Computed values

crystal  symmetry  functional  result
CoCr$_2$O$_8$Rb  No. 2  r²SCAN+U  V$_{zz}$(Rb) -3.41 ×10²¹ V/m²; asymmetry parameter of the electric field gradient at Rb 0.36; abs(C$_Q$) for Rb 11.0 MHz; highest Rb NQR frequency 5.62 MHz; V$_{zz}$(Co) -1.85 ×10²¹ V/m²; asymmetry parameter of the electric field gradient at Co 0.64
C$_3$Cr$_4$Ta$_2$Zn$_3$  No. 15  DFT (r2SCAN)  largest spin magnetic moment in an atom-centered sphere 1.35 μB; E(best non-AM order) − E(best AM order) -68 meV per magnetic atom
B$_4$Pt$_6$Sr  No. 164  DFT (r2SCAN)  mean atomic volume 15.7 Å³/atom
C$_{10}$H$_8$N$_4$O$_3$S  No. 4  r²SCAN+rVV10  mean atomic volume 10.1 Å³/atom